| Compound | Symmetry | Case | Functional | Remark | Result |
|---|---|---|---|---|---|
| IrSi | #62 | magnesium impurity atoms dissolved, element-rich limits at μi = μi(pure element) or where a vacancy formation energy reaches zero, other compounds neglected | PBEsol on r2SCAN geometries | not checked against measurements | equilibrium activation energy for diffusion by the interstitial mechanism, relative to its most stable site (Ir-rich limit) 2.76 eV; equilibrium activation energy for diffusion by the interstitial mechanism, relative to its most stable site (Si-rich limit) 3.62 eV |
| hydroxylated α-cristobalite SiO2(101) (single silanols, 4.9 OH/nm²) | - | reaction Zr-O-H* + Sn(NMe2)4 → Zr-O-Sn(NMe2)3* + HNMe2 (next cycle's ligand exchange; following O-H* + ZrCl4 → O-ZrCl3* + HCl and then O-ZrCl3* + H2O → O-ZrCl2(OH)* + HCl and then O-ZrCl2(OH)* + H2O → O-ZrCl(OH)2* + HCl and then O-ZrCl(OH)2* + H2O → O-Zr(OH)3* + HCl; the grafted Zr is bonded to one O and one OH of the surface), computational cell spanning 1.63 nm^2 | r2SCAN+rVV10 | - | final length of the Sn-O bond formed in the reaction 2.03 Å |
| Ge–Si bond oxidation by aqueous H2O2/HCl in the GeH2(OH)-SiH3 cluster model of SiGe | - | stepwise oxidation mechanism, with 3 additional explicit waters, etchant as a preformed complex at 1 M | ωB97M-V/C-PCM//B3LYP-D4 | this method missed its lab check; no saddle was found, so a constrained structure stands in for it | G(TS2) − G(separated reactants) for the Ge–Si bond-breaking step at 25 °C 57.8 kJ mol⁻¹ |
| Si(111) bearing one F per top Si atom, following adsorption of 3.5 F per nm² | - | removal of one surface atom as SiF4(g), in-plane supercell area: 1.15 nm2 | HSE06//r2SCAN+rVV10 | not checked against measurements; a rebuilt layer, which a real surface needn't reach; an upper bound | energy required for removal at the least strongly held site found, any ligands being taken from the surface 1.73 eV |
| bare α-Al2O3(0001) | - | C atom (bonded to 3 H and N; one of 4 alike) of intact adsorbed SiH2(NMe2)2, coverage 0.73 per nm² | HSE06 ΔSCF on r2SCAN+rVV10 geometries | its lab check passed, but had no case like this; partly dissociated, with a bond stretched by over 18%; a bond of the surface opens | binding energy Eb of the carbon 1s level with respect to the vacuum level of the surface without adsorbates (calibrated to one measured line) 290.76 eV |
| reaction Rh(C2H4)2(acac)* → Rh(CH3C(O)CHC(CH2)O)(C2H4)2* + H* on Rh(100) | - | acac: acetylacetonate | harmonic transition-state theory on r2SCAN+rVV10//rev-vdW-DF2 | the same calculation in rev-vdW-DF2 missed its lab check on barriers | log₁₀ of the forward rate constant kf (s⁻¹) at 200 °C 8.8; log₁₀ of the forward rate constant kf (s⁻¹) at 300 °C 9.4; log₁₀ of the forward rate constant kf (s⁻¹) at 400 °C 9.9; log10(k_rev/s⁻¹) at 300 °C, per site at unit coverages 1.6; log10 of the reactive sticking coefficient at 300 °C 0.0 |
| ordered GeSe0.75S0.25 | #2 | point defect Si_Se, ordered alloy, Wyckoff position 2i, coordinated by 3 Ge at an average distance of 2.57 Å | DFT-HSE06 | a further charge may be stable; a charge may not be stable | most positive stable charge state 4 e |
| atomic Al adsorbed on Al/Ru-terminated RuAl(110) | - | - | RPBE//rev-vdW-DF2 | the same calculation in rev-vdW-DF2 missed its lab check | formation energy with respect to Al(s) -0.63 eV |
| ZnSe | - | V_Zn–V_Zn center, charge -2, atom: Zn with 3 Se at 2.37 to 2.40 Å, 4.3 Å from the defect | DFT-r2SCAN | - | net Bader charge on Zn in the ground state 0.77 e; Zn Bader charge variation ΔQ with respect to the perfect lattice -0.03 e |
| elementary step acac* + H2O* -> Hacac* + OH* on the Cu(111) surface | - | Hacac: acetylacetone (enol), acac: acetylacetonate | harmonic transition-state theory on r2SCAN+rVV10//rev-vdW-DF2 | the same calculation in rev-vdW-DF2 missed its lab check on barriers; a lower minimum lies just before the saddle | log10 k_fwd (s⁻¹ per site, unit coverages) at 200 °C 10.9; log10 k_fwd (s⁻¹ per site, unit coverages) at 300 °C 10.9; log10 k_fwd (s⁻¹ per site, unit coverages) at 400 °C 10.9 |
| amorphous InGaO_x (In/Ga = 1/5) | - | Ga atom (bonded to 4 O; 3.47 Å from the defect) at interstitial H (charge +1; as a hydroxyl; nearest metals Ga at 2.5 Å, Ga at 2.6 Å, In at 2.8 Å, Ga at 2.8 Å and In at 2.9 Å) | LAK on r2SCAN geometries | such values missed their lab check; a learned potential made the glass | nuclear quadrupole coupling constant C_Q of ⁷¹Ga -10.7 MHz |
| gaseous SeI4 | - | name: selenium tetraiodide | binary-encounter-Bethe (BEB) theory on G0W0 levels//ωB97X-D3(BJ) | not checked against measurements | Maxwellian EII rate coefficient at kT_e = 2 eV 2.1e-15 m³/s; Maxwellian EII rate coefficient at kT_e = 3 eV 1.3e-14 m³/s; Maxwellian EII rate coefficient at kT_e = 5 eV 6.7e-14 m³/s; Maxwellian EII rate coefficient at kT_e = 10 eV 2.7e-13 m³/s |